Computed values

a (100)-oriented ordered Cd0.8Zn0.2Se0.2Te0.8 surface [I-4m2] (slab thickness = 6.7 Å) was studied in HSE06, where its calculated direct gap Eg,dir equals 2.061 eV. The (11-20) surface of Lu2O2Se [P63/mmc] (7.4 Å film) was studied in HSE06, where its calculated direct gap Eg,dir equals 3.165 eV. a (110)-oriented CuBO2 surface [I-42d] (slab thickness = 9.1 Å) was studied in HSE06, where its calculated direct gap Eg,dir equals 3.295 eV. Within HISS, the (100) surface of InGaNSb [Pmn21] (11.5 Å film) is found to have a calculated direct gap Eg,dir of 1.101 eV.